Calculated properties

An In atom (bonded to 5 O; 2.63 Å from the defect) at an O vacancy holding one H (charge -1; as H on metal; the missing O was bonded to 3 In and 1 Ga; nearest metals Ga at 1.3 Å, In at 1.7 Å, In at 2.6 Å, In at 2.6 Å and In at 3.7 Å) in amorphous In-Ga mixed oxide with a molar In-to-Ga ratio of 3:1 was studied in r2SCAN (remark: such values missed their lab check, which had only other elements; a learned potential made the glass; metals trap two of the electrons, and in HSE06 such forms are almost never as stable as charge +1), where its quadrupole coupling constant C_Q of ¹¹⁵In equals -193 MHz and its quadrupole asymmetry parameter η equals 0.69.